| formula | space group | case | functional | remark | result |
|---|---|---|---|---|---|
| low quartz (silicon dioxide) | - | gallium–hafnium complex (Ga_Si–Hf_Si) | r2SCAN | Ga_Si–Hf_Si(0) has rearranged away from the named sites | binding energy of the complex (Ga_Si^{0} + Hf_Si^{0} -> (Ga_Si–Hf_Si)^{0}, energy cost of separating the pair) 0.07 eV |
| tetragonal AgGaSiSe4 | I-4 | silicon vacancy (V_Si) | r²SCAN+rVV10 with HSE06 band edges | further charges may be stable | unpaired electron count at charge +2 0.00; unpaired electron count at charge +1 1; unpaired electron count at charge 0 0.00; unpaired electron count at charge -1 1; unpaired electron count at charge -3 1; unpaired electron count at charge -4 0.00 |